DFT results

Task: estimate the r2SCAN+rVV10 result for Rb2NaRhBr6 (space group P-3m1).
Answer: first-neighbor distance r(Rh–Br) 2.51 Å, first-neighbor distance r(Na–Br) 2.84 Å and first-neighbor distance r(Rb–Br) 3.54 Å

Q: What does r²SCAN give for PtAu₂In₆ (space group Immm)?
A: The average atomic basin volume of platinum from Bader analysis is 25.8 Å3, the average atomic basin volume of gold from Bader analysis is 26.4 Å3 and the average atomic basin volume of indium from Bader analysis is 21.3 Å3.

Q: What does r²SCAN give for VRuIr6 (space group P4/mmm)?
A: The worst-axis resistivity scaling figure of merit ρ_0 × λ is 7.00 ×10⁻¹⁶ Ω m².

Q: What does r²SCAN give for TiPtAl (space group P6̄2c)?
A: The magnetic moment per atom is 0.00 μB/atom.